ωB97M-V/SMD//B3LYP-D4 gives the first intermediate in the cleavage of the W–O bond of the WO3 cluster model WO2(OH)-OWO2OH by HF2⁻ in water (1 further explicit water, etchant at 1 mol/L, a path on which the metal first binds the new group; at this point: with the bond whole and a new group other than water on the metal) a WBI(W–O_leaving) of 0.71, a central W atomic charge (IAO) of 2.10 e, a leaving-oxygen IAO charge of -0.83 e and a bond order (Wiberg) of the new W–F linkage of 0.60. ωB97M-V/SMD//B3LYP-D4 gives the transition state in the aqueous cleavage of the W-O bond of WO2(OH)-OWO2OH (a cluster model of WO3) by water (3 further explicit waters, in pure water, hydrolysis; at this point: W-O breaks) a WBI(W–O_leaving) of 0.05 and a leaving-oxygen IAO charge of -0.72 e. ωB97M-V/SMD//B3LYP-D4 gives the first intermediate in the cleavage of the W–O bond of the WO3 cluster model WO2(OH)-OWO2OH by H3PO4 in aqueous solution (no further explicit waters, etchant at 1 mol/L, a path on which the metal first binds the new group; at this point: with the bond whole and a new group other than water on the metal) a WBI(W–O_leaving) of 0.72, a central W atomic charge (IAO) of 2.12 e and a leaving-oxygen IAO charge of -0.79 e.